First-principles data

optB88-vdW//rev-vdW-DF2 gives H2O* → OH* + H* on Ir(211) (remark: not checked against measurements) a reaction energy (each species adsorbed separately) of -0.72 eV.

optB88-vdW//r2SCAN+rVV10 predicts that the reaction [C5H13O2Si]* + Ru(PhEt)(Et-chd) → [C5H13O2Si]Ru(PhEt)* + Et-chd (Ru(PhEt)(Et-chd) = (1-ethyl-1,4-cyclohexadiene)(ethylbenzene)ruthenium) at a full inhibitor layer of trimethoxy(propyl)silane (bound by Si(nPr)(OMe)3 + H* → SiC5H13O2* + CH4O; 2.8 per nm²), less one molecule per cell, on amorphous SiO2 film surface with an areal OH density of 4.1/nm² (1.45 nm² cell) (remark: not checked against measurements; one patch of a glass that a learned potential made; the separated products may be too high; the slab has a lower form) has a reaction energy (from the separated reactants to the separated products) of 2.08 eV.

RPBE//rev-vdW-DF2 predicts that the dissociation of BOC(CH3)(CHC(CH3)(O))* into acac* and B* on Mo(110) (acac: acetylacetonate) (remark: not checked against measurements) has a reaction energy (each species adsorbed separately) of -0.20 eV.

rev-vdW-DF2//r2SCAN+rVV10 predicts that the reaction HfCp2Me2 → Hf(C5H5)2Me* + Me* (HfCp2Me2 = bis(cyclopentadienyl)dimethylhafnium) at a full inhibitor layer of bis(dimethylamino)dimethylsilane (bound by SiMe2(NMe2)2 → SiC4H12N* + C2H6N*; 1.3 per nm²), less one molecule per cell, on bare W(110) (1.48 nm² cell) (remark: not checked against measurements) has a reaction energy (from the separated reactants to the adsorbed products) of -1.07 eV.

rev-vdW-DF2 gives SiH2I2* dissociation to SiH2I* + I* on Si-terminated IrSi(011) (cell axes ordered b < a < c) (remark: not checked against measurements) a reaction energy (each species adsorbed separately) of -1.94 eV.

rev-vdW-DF2 gives adsorbed TiCl2 + adsorbed H → adsorbed TiCl + adsorbed HCl on Si-terminated C54-TiSi2(111) (remark: this method puts whole depositions too far uphill) a reaction energy (each species adsorbed separately) of 1.22 eV.

RPBE//rev-vdW-DF2 gives the reaction SiClF* → SiCl* + F* on Si-terminated NiSi2(111) (remark: not checked against measurements) a reaction energy (each species adsorbed separately) of -0.16 eV.

rev-vdW-DF2//r2SCAN+rVV10 gives the reaction O-H* + HfCp(NMe2)3 → O-Hf(C5H5)(NMe2)2* + HNMe2 (HfCp(NMe2)3 = (cyclopentadienyl)tris(dimethylamido)hafnium) at a full inhibitor layer of benzenethiol (bound by PhSH + OH* → C6H5S* + H2O; 4.2 per nm²) on amorphous HfO2 with 6.7 OH per nm² (1.19 nm² cell) (remark: not checked against measurements; a surface atom is drawn up, over an unknown barrier; one patch of a glass that a learned potential made; the separated products may be too high) a reaction energy (from the separated reactants to the separated products) of 0.72 eV.

r2SCAN+rVV10//rev-vdW-DF2 gives the reaction CH3CH2CH* → CH3CH2C* + H* on Al-terminated Al3Ta(110) (remark: not checked against measurements) a reaction energy (each species adsorbed separately) of 0.60 eV.

RPBE//rev-vdW-DF2 gives SiH2SiH2* → 2 SiH2* on Si-terminated Mo3Si(110) (remark: not checked against measurements) a reaction energy (each species adsorbed separately) of -0.12 eV.

rev-vdW-DF2 predicts that loss of the P(CH3)3 ligand from Cu(P(CH3)3)* to the Cu(111) surface, leaving Cu* (remark: this method puts whole depositions too far uphill) has a reaction energy (each species adsorbed separately) of 0.17 eV.

HSE06-D3(BJ)//r2SCAN+rVV10 gives the reaction [C5H7O2]* + RuCpEt(CO)2 → [C5H7O2]Ru(C5H5)Et(CO)* + CO (RuCpEt(CO)2 = dicarbonyl(cyclopentadienyl)(ethyl)ruthenium) at a full inhibitor layer of acetylacetone (enol) (bound by Hacac + NH2* → C5H7O2* + NH3; 3.4 per nm²), less one molecule per cell, on NH2/NH-terminated amorphous Si3N4 (4.3 NH2/nm², 4.3 NH/nm²) (1.16 nm² cell) (remark: not checked against measurements; its edge-sharing tetrahedra may be unusually reactive; one patch of a glass that a learned potential made; the slab has a lower form) a reaction energy (from the separated reactants to the adsorbed products) of 0.89 eV.

rev-vdW-DF2 gives the reaction RuCp(CO)* → Ru(Cp)* + CO* on Ru(10-11) (remark: this method puts whole depositions too far uphill) a reaction energy (each species adsorbed separately) of -0.02 eV.

r2SCAN+rVV10//rev-vdW-DF2 predicts that SiH4* + Cl* → SiH3* + HCl* on NiSi(111) (Ni/Si termination) (remark: not checked against measurements) has a reaction energy (each species adsorbed separately) of 0.73 eV.

optB88-vdW//rev-vdW-DF2 gives the reaction Rh(acac)(cod)* → Rh(cyclo[CCH2CH2CHCHCH2CH2CH])(acac)* + H* on Rh(211) (acac: acetylacetonate, cod: 1,5-cyclooctadiene) (remark: this method puts whole depositions too far uphill) a reaction energy (each species adsorbed separately) of -0.76 eV.

optB88-vdW//rev-vdW-DF2 predicts that CH2CHCH(ads) → C2H2(ads) + CH2(ads) on RhSi(011) with Si termination, MnP structure type, axes b < a < c (remark: not checked against measurements) has a reaction energy (each species adsorbed separately) of 0.67 eV.